| compound | symmetry | system | functional | result |
|---|---|---|---|---|
| MgCu2-type SrAl2 | Fd-3m | Ba substituting for Sr, 25% Ba | DFT-LDA | D(E) averaged from about 0.4 eV below to about 0.4 eV above E_F 0.515 states/eV per atom |
| W3V2Ta | Cmmm, No. 65 | (010) surface plane, 4.4 Å thin film | DFT-LDA | work function φ 4.9 eV |
| hcp Tc | P63/mmc | (0001) surface, 13.2 Å film | PW91 | D(E) averaged from about 0.2 eV below to about 0.2 eV above E_F 0.815 states/eV per atom |
| GeI2 | R-3m | sheet, 1 layer | rev-vdW-DF2 | ionisation energy 6.0 eV |